First-principles data

compound	space group	case	method	remark	highest optical phonon frequency at Γ [1/cm]
B2Ir3U	P6/mmm, No. 191	+1% uniaxial strain along [0001]	PET-OMat-S (machine-learned potential)	without LO-TO splitting	649
C2H9N4O4Sb	Cc, No. 9	-	SevenNet-0+D3(BJ) (machine-learned potential)	without LO-TO splitting	3365
Ni13Ti3	P-6m2, No. 187	-	EAM (force field)	without LO-TO splitting	360
Cl4In2KTl	P2/m, No. 10	-	DFT-r2SCAN	without LO-TO splitting	153